Simulation summary

Within r²SCAN, the (0001) surface of AlB2-type LuB2 (space group P6/mmm) is found to have a surface formation energy of 3.19 J/m^2.